First-principles data

YZrZn$_{2}$ intermetallic (Fm-3m, No. 225), (110)-oriented surface, 7.2-Å-thick slab
functional: DFT-HSE06
calculated VBM–CBM gap: 0.00 eV

As2 O6 Ra1 (10-11) (P-31m, No. 162), 10.4-Å-thick slab
functional: DFT-r2SCAN
surface energy γ: 0.57 J/m²